crystal  symmetry  system  method  remark  result
cubic In2O3  -  hafnium–vacancy defect pair (Hf_In–V_O), In site with O coordination number 6 and average bond distance 2.19 Å, supercell moment 1 μB for charge +2, 0 μB for charge +1  DD-r2SCAN  the pair isn't bound at some charges; such values missed their lab check  vertical photoionization energy (electron release from charge +1) 1.47 eV
a bilayer of HfSSe (S-Hf-Se from the bottom) on HfSSe (Se-Hf-S from the bottom) sliding from AcB CaB to AcB AbC stacking  -  sites lettered from the bottom, anions in capitals  optB86b-vdW  not checked against measurements  lattice constant (fixed at the lone layer's) 3.669 Å; change in the electrostatic potential step (vacuum above minus below) 48.7 mV; switchable 2D polarization (half the magnitude of the change in the vertical dipole per area) 0.215 pC/m; 2D elastic constant C11 of one layer 78.3 N/m; 2D elastic constant C12 of one layer 15.2 N/m
W  Im-3m  ordered alloy with Os on 1 of 16 W sites, neutral W15Os cell of symmetry Pm-3m, in tension along [100], other stresses relaxed  DFT (r2SCAN)  -  transverse strain (along [010], at 1% tensile strain) -0.3 %; transverse strain (along [010], at 2.5% tensile strain) -0.7 %; transverse strain (along [010], at 5% tensile strain) -1.4 %; transverse strain (along [010], at 7.5% tensile strain) -2.1 %; transverse strain (along [010], at 10% tensile strain) -2.9 %; transverse strain (along [010], at 12.5% tensile strain) -3.7 %
gas-phase reaction of Rh(CH2CHCH2)(CO)2 with CH3C(O)OH to form Rh(CH3C(O)O)(CO)2 by proton transfer and CH3CHCH2 elimination  -  -  transition-state theory with Eckart tunneling on PW6B95-D3(BJ)//ωB97X-D3(BJ)  the same calculation in ωB97M-V missed its lab check on rates; part of the path wasn't followed, so the barrier may be higher  log10 of the rate constant in cm³ molecule⁻¹ s⁻¹ (100 °C, high-pressure limit) -24.4; log10 of the rate constant in cm³ molecule⁻¹ s⁻¹ (200 °C, high-pressure limit) -22.6; log10 of the rate constant in cm³ molecule⁻¹ s⁻¹ (300 °C, high-pressure limit) -21.4; log10 of the rate constant in cm³ molecule⁻¹ s⁻¹ (400 °C, high-pressure limit) -20.4
Re  P63/mmc  freestanding 0.67 nm thick membrane with (0001) surface orientation, made, at 300 K, for charge transport in the [1-100] direction in a slab of 3 atomic planes  PBEsol on rescaled r2SCAN geometries  not checked against measurements  ballistic conductance per width 16.1 G₀/nm; ballistic conductance per cross-sectional area 1.87 ×10¹⁵ S/m²; ratio to the bulk's ballistic conductance per area 1.62; ratio to the bulk's conductivity (at the same constant relaxation time) 1.64
anatase TiO2  I41/amd  Al on Ti's site next to Y on Ti's site, in its lowest form at each charge  hybrid DFT (HSE06)  not checked against measurements  relaxation volume (charge 0) 15.3 Å³; slope of the formation energy with tensile biaxial strain in the (001) plane (charge 0) -19 meV/%; slope of the formation energy with tensile strain under uniaxial stress along [100] (charge 0, minimum over orientations) -47 meV/%; slope of the formation energy with tensile strain under uniaxial stress along [100] (charge 0, maximum over orientations) 32 meV/%
Pd2Si  P-62m  Fe2P-type crystal, [10-10] tensile test, cell otherwise free to relax  RPBE  the structure may change to another form before the highest stress; past the first instability in r2SCAN  true tensile stress (at 30% tensile strain) 10.5 GPa; true tensile stress (at 32.5% tensile strain) 10.6 GPa; true tensile stress (at 35% tensile strain) 10.8 GPa; true tensile stress (at 37.5% tensile strain) 11.1 GPa; true tensile stress (at 40% tensile strain) 11.3 GPa; true tensile stress (at 42.5% tensile strain) 11.5 GPa
S diffusion along the Σ19 (331)[1-10] symmetric tilt grain boundary in fcc Cu  -  -  DFT (r2SCAN)  this method missed its lab check  segregation energy from its most stable site in bulk Cu (negative if bound) -0.66 eV